Computed values

We ran r²SCAN molecular dynamics on one impact of a neutral 50 eV Ar atom on reconstructed a-Al₂O₃ surface with F (perpendicular impact 0.1 Å from the topmost atom (F), trajectory 0.07 Å from F at +1.3 Å relative to the top and 0.98 Å from Al at the top, substrate T = 0 K) (remark: not checked against measurements; one trajectory, not a mean; a learned potential made the glass) and found that its Ar kinetic energy after reflection is 1.06 eV, its final-to-initial energy ratio of scattered Ar is 2.1 %, its exit angle of the scattered Ar from the surface normal is 29 degrees and its angle through which the reflected Ar projectile is deflected from its original direction is 151 degrees.